Simulation summary

| Formula | Space group | Case | Functional | Remark | Electron affinity [eV] | observed |
|---|---|---|---|---|---|---|
| Cd$_{4}$SeTe$_{3}$ | R3m, no. 160 | (11$\bar{2}$0)-oriented surface, 4.6 Å thin film | PBE | - | 3.60 | - |
| zincblende cadmium telluride | - | (110)-oriented surface, 7.0 Å thin film | revPBE | - | 3.68 | CdTe (F-43m): electron affinity = 4.4 eV (approximate value) |
| MnCoF$_{4}$ | - | (100)-oriented film, thickness ≈ 10 Å, indexed as {110} in the underlying tetragonal cell, Br substituted for the outermost F | PBE+U | - | 4.54 | - |
| Sc2AlN3 | P-3m1 | (10-10) surface, 8.1 Å film | LDA | - | 3.32 | - |
| InGa$_{5}$Te$_{6}$ | Cm, no. 8 | two-dimensional structure, 2 ML | HSE06@PBE | - | 3.38 | - |
| SnSiO$_{4}$ | Cmmm, no. 65 | (010)-oriented surface, 9.7 Å thin film | PBE0@PBE | - | 4.91 | - |
| 3R-molybdenum diselenide | - | two-dimensional structure, 2 ML | LDA | doubtful | 4.23 | - |
| CdSbS$_{2}$Cl | Pnma, no. 62 | (001)-oriented surface, 19.2 Å thin film | PBE | - | 4.51 | - |
| Cd$_{2}$SSe | P3m1, no. 156 | (11$\bar{2}$0)-oriented surface, 8.6 Å thin film | PBE+D3(BJ) | - | 4.19 | - |
| alpha-gallium oxide | R$\bar{3}$c, no. 167 | (0001)-oriented surface, 6.7 Å thin film | HSE06@PBE | - | 3.63 | Ga2O3 (β): electron affinity = 4 eV (bulk) |
| ScAlO$_{3}$ (scandium aluminate) | R3c, no. 161 | (11$\bar{2}$0)-oriented surface, 7.6 Å thin film | PBEsol | - | 2.88 | - |
| ScGeBiTe$_{4}$ | R3m, no. 160 | two-dimensional structure, layer number N = 1 | rev-vdW-DF2 | doubtful | 4.99 | - |